Calculated properties

Ti3Cu4Ga2 [P-62m]; r2SCAN; calculated VBM–CBM gap 0.00 eV
AlYGaSn [No. 47]; vdW-DF3-opt2 (remark: doubtful: it includes the strain energy of another functional's geometry); heat of formation -0.49 eV atom⁻¹